Calculated properties

DFT (PBEsol) gives a neutral cesium vacancy (VCs) in orthorhombic CsUZrTe5 in Pmma (32-atom supercell, referenced to the pure elements) a defect formation energy of 2.75 eV.
r2SCAN+SOC predicts that a neutral interstitial hydrogen atom (H(i)) in tetragonal Ta8Pt in I4/mmm (supercell size: 27 atoms, chemical potential limit: Ta-rich) (remark: doubtful: it includes the strain energy of another functional's geometry) has a defect formation energy of -0.32 eV.
DFT-LDA predicts that a neutral interstitial neon atom (Ne(i)) in trigonal CsScHgF6 in P312 (27-atom supercell, referenced to the pure elements) (remark: doubtful: it includes the strain energy of another functional's geometry) has a defect formation energy of -0.05 eV.
PET-OMAD-S (machine-learned potential) predicts that a neutral silicon-on-tin antisite (SiSn) (site 5 of 5) in monoclinic Sn5Ge3Si4 in Pm (24-atom supercell, referenced to the pure elements) has a defect formation energy of 0.03 eV.
DFT (PBEsol) predicts that a neutral phosphorus-on-gallium antisite (PGa) (site 1 of 4) in monoclinic InGa3P3As in Cm (32-atom supercell, referenced to the pure elements) has a defect formation energy of 2.55 eV.
r2SCAN meta-GGA gives a neutral rhodium vacancy (VRh) in tetragonal YRhAu2 in P4/mmm (32-atom supercell, referenced to the pure elements) a defect formation energy of 1.39 eV.
DFT (PBEsol) gives a neutral tungsten vacancy (Vac(W)) (site 1 of 2) in orthorhombic W2TiVO8 in Imm2 (36-atom supercell, referenced to the pure elements) (remark: doubtful: the cells may be in different spin or electronic states, so their differences needn't come from the stated change) a defect formation energy of 1.38 eV.
PET-OMat-S+D3(BJ) (machine-learned potential) predicts that a neutral cadmium-on-mercury antisite (CdHg) (site 1 of 3) in tetragonal MgCdHg6S8 in P-42m (32-atom supercell, referenced to the pure elements) has a defect formation energy of -0.98 eV.
DFT (PBEsol) predicts that a neutral indium-on-calcium antisite (InCa) in trigonal Ca3Pd2In3Ge in P31m (27-atom supercell, referenced to the pure elements) has a defect formation energy of 1.06 eV.
mBEEF predicts that a neutral H interstitial in Pb7Se3Te4 in Cm (42-atom cell, from the pure elements) (remark: doubtful: it includes the strain energy of another functional's geometry) has a defect formation energy of 1.78 eV.
SevenNet-0 (machine-learned potential) gives a neutral Mo-on-Se antisite (next to 3 Mo) in WMo3S4Se4 in Pmm2 (24-atom cell, from the pure elements) (remark: doubtful: it includes the strain energy of another functional's geometry) a defect formation energy of 4.01 eV.
HSE06 hybrid DFT predicts that a neutral sulfur-on-tellurium antisite (STe) (site 1 of 2) in monoclinic Sn4AsTe2S in P2/m (32-atom supercell, referenced to the pure elements) (remark: doubtful: it includes the strain energy of another functional's geometry) has a defect formation energy of 0.04 eV.
PET-OMAD-S (machine-learned potential) predicts that a neutral zirconium-on-titanium antisite (ZrTi) (site 1 of 2) in triclinic Zr4Ti3N7 in P-1 (28-atom supercell, referenced to the pure elements) has a defect formation energy of -0.02 eV.
vdW-DF2 gives a neutral silicon-on-iron antisite (SiFe) (site 3 of 6) in orthorhombic Fe14CoSi in Cmmm (32-atom supercell, referenced to the pure elements) (remark: doubtful: it includes the strain energy of another functional's geometry) a defect formation energy of -0.41 eV.
r2SCAN meta-GGA predicts that a neutral interstitial oxygen atom (O(i)) in monoclinic Ga6N5As in Cm (24-atom supercell, referenced to the pure elements) has a defect formation energy of -0.37 eV.
HSE06 hybrid DFT predicts that a neutral Au-on-Pd antisite in ZrRhPdAu in Pmmm (32-atom cell, from the pure elements) (remark: doubtful: it includes the strain energy of another functional's geometry) has a defect formation energy of 1.49 eV.
r2SCAN meta-GGA gives a neutral interstitial hydrogen atom (H(i)) in tetragonal Li2CaHfF8 in I-4 (24-atom supercell, referenced to the pure elements) a defect formation energy of 2.73 eV.
PBEsol+D3(BJ) predicts that neutral interstitial oxygen (O(i)) in trigonal KGeO6I in P312 (27-atom supercell, referenced to the pure elements) (remark: doubtful: it includes the strain energy of another functional's geometry) has a defect formation energy of 1.48 eV.
DFT (PBEsol) gives a neutral zinc-on-scandium antisite (ZnSc) in cubic LaScZn4 in F-43m (24-atom supercell, referenced to the pure elements) a defect formation energy of 0.74 eV.
vdW-DF3-opt2 gives a neutral sulfur vacancy (VS) (site 4 of 7) in triclinic TaW3S7Te in P1 (24-atom supercell, referenced to the pure elements) (remark: doubtful: it includes the strain energy of another functional's geometry) a defect formation energy of 3.38 eV.
r2SCAN meta-GGA gives a neutral P interstitial in In4PAsSb2 in I-42m (32-atom cell, from the pure elements) (remark: doubtful) a defect formation energy of 2.08 eV.
SCAN+rVV10 predicts that a neutral H interstitial in ZrTiTa2Si8 in Amm2 (36-atom cell, from the pure elements) (remark: doubtful: it includes the strain energy of another functional's geometry) has a defect formation energy of 1.16 eV.
HSE06 hybrid DFT gives a neutral magnesium vacancy (VMg) in hexagonal MgCu2 in P63/mmc (supercell size: 36 atoms, chemical potential limit: Cu-rich) (remark: doubtful: it includes the strain energy of another functional's geometry) a defect formation energy of 1.30 eV.
OFR2 gives a neutral titanium vacancy (VTi) (site 2 of 4) in monoclinic Ti3NbC2N2 in Pm (32-atom supercell, referenced to the pure elements) (remark: doubtful: it includes the strain energy of another functional's geometry) a defect formation energy of 4.33 eV.
SevenNet-l3i5 (machine-learned potential) predicts that a neutral cadmium vacancy (VCd) in cubic CsCdCl3 in Pm-3m (40-atom supercell, referenced to the pure elements) has a defect formation energy of 2.78 eV.
DFT (PBEsol) gives a neutral silicon vacancy (VSi) (site 1 of 8) in triclinic HfTiNi2Si8 in P1 (36-atom supercell, referenced to the pure elements) (remark: doubtful: a label or description may not fit the structure that was computed) a defect formation energy of 1.07 eV.
PET-OMat-S (machine-learned potential) predicts that a neutral hafnium vacancy (VHf) in orthorhombic MgMnHfSe4 in Imma (28-atom supercell, referenced to the pure elements) has a defect formation energy of 4.76 eV.
MACE-MPA-0 (machine-learned potential) predicts that a neutral O vacancy (site 7 of 8) in Sc2GeO5 in C2/c (48-atom cell, from the pure elements) has a defect formation energy of 5.65 eV.
r2SCAN+D3(BJ) gives a neutral selenium vacancy (VSe) (site 3 of 7) in trigonal Sn3GeSSe7 in P3m1 (48-atom supercell, referenced to the pure elements) (remark: doubtful) a defect formation energy of 0.81 eV.
BEEF-vdW predicts that neutral interstitial oxygen (O(i)) in monoclinic Ca6Al2O in C2/m (36-atom supercell, referenced to the pure elements) (remark: doubtful: it includes the strain energy of another functional's geometry) has a defect formation energy of -6.43 eV.
HSE06 hybrid DFT gives a neutral interstitial hydrogen atom (H(i)) in tetragonal perovskite SrNbO3 in I4/mcm (30-atom supercell, referenced to the pure elements) (remark: doubtful: it includes the strain energy of another functional's geometry) a defect formation energy of 1.02 eV.
r2SCAN+D3(BJ) predicts that a neutral interstitial oxygen atom (O(i)) in trigonal Zr2SnPtSe8 in P3m1 (36-atom supercell, referenced to the pure elements) has a defect formation energy of -1.66 eV.